Calculated properties

Sb(0001) on NaTaO3(001) (orthorhombic perovskite structure)
functional: r2SCAN+rVV10
interface spacing: 2.72 Å

Ta(110) bonded to Al2O3(11−20) (corundum structure)
functional: r2SCAN+rVV10
interface spacing: 1.54 Å

W(110) bonded to BaF2(110) (fluorite structure)
functional: r2SCAN+rVV10
interface spacing: 2.28 Å

Sn(100) on HfO2(101) (tetragonal zirconia structure)
functional: r2SCAN+rVV10
interface spacing: 2.35 Å

Cu3Au(111) on ZrO2(100) (polar orthorhombic hafnia structure)
functional: r2SCAN+rVV10
interface spacing: 2.15 Å

Ir(001) bonded to V2O5(001) (shcherbinaite structure)
functional: r2SCAN+rVV10
interface spacing: 1.63 Å

Cu3Au(111) bonded to Al2O3(100) (β-gallia structure)
functional: r2SCAN+rVV10
interface spacing: 2.63 Å

Cu(001) on CaWO4(001) (scheelite structure)
functional: r2SCAN+rVV10
interface spacing: 2.10 Å

Cu(111) bonded to Sn-ended CaSnO3(010) (orthorhombic perovskite structure)
functional: r2SCAN+rVV10
interface spacing: 1.71 Å

Cu(111) bonded to GeO2(0001) (quartz structure)
functional: r2SCAN+rVV10
interface spacing: 2.88 Å

Pb(111) bonded to Si-ended La2SiO5(010) (X1 oxyorthosilicate structure)
functional: r2SCAN+rVV10
interface spacing: 2.48 Å

CuAu(101) bonded to Al2O3(01−12) (corundum structure)
functional: r2SCAN+rVV10
interface spacing: 2.25 Å